Crystal	Space group	Case	Theory	Result
Bi₂Y₃Te	P3̄m1, trigonal	-	r2SCAN+rVV10	hyperbolic bandwidth 0.00 eV; CIELAB chroma 3; lightness L* 68; a* value -3; b* value 0.0; minimum principal-axis plasma energy ħω_p,min 3.34 eV
Hf₃SiO₈ (3 1 0)	P4̄3m, cubic	-	r2SCAN+rVV10	E_surf 1.93 J/m2
B2 AgMg (2 1 1)	-	-	DFT (r2SCAN)	WF 3.68 eV
Sc₃Se₂S₂ (3 1 1̄)	C2/m, monoclinic	-	r2SCAN+rVV10	WF 3.83 eV
B4 MgSe	-	temperature: 300	hybrid DFT (HSE06)	lattice thermal cond. κ_latt ∥ c (T = 300 K, HSE06, Boltzmann eq.) 26.36 W/(m K)
Ca₂NH (1 0 0)	Fd3̄m, cubic	-	DFT (r2SCAN)	E_surf 0.67 J/m2
wurtzite MgTe (112̄0)	-	-	DFT (r2SCAN)	E_surf 0.35 J/m2
A15 V3Ge	Pm-3n	-	DFT (r2SCAN)	net transport spin polarization along the majority-spin direction -17 %; minimum plasma frequency over all directions 3.52 eV; free-carrier plasma frequency along the direction where it is highest 3.52 eV; ρλ product 9.5 10⁻¹⁶ Ω m²; resistivity times electron mean free path along the axis where the product is smallest 9.5 10⁻¹⁶ Ω m²; product of bulk resistivity and mean free path along the least favourable axis 9.5 10⁻¹⁶ Ω m²
Ta₂Cu₂O₇	C2/c, monoclinic	-	r2SCAN+U	mass per unit volume 6.69 g/cm3; signed distance to the hull of all other phases (positive above) 107 meV/atom
Ti₆O₂N	P3̄1m, trigonal	-	r2SCAN+DMFT at 600 K with no U on the anions, paramagnetic, from the conductivity under 0.5 eV	DMFT plasma energy from the partial conductivity sum rule with a cutoff of 0.5 eV 3.36 eV
In₃Ru	P4₂/mnm, tetragonal	-	DFT (r2SCAN)	bulk modulus K 94 GPa
kesterite ZnCu₂SiS₄	I4̄, tetragonal	-	hybrid DFT (HSE06)	optical birefringence at a wavelength of 248 nm based on the HSE06 electronic structure 0.008; real part of the complex refractive index at 248 nm from HSE06 bands 3.10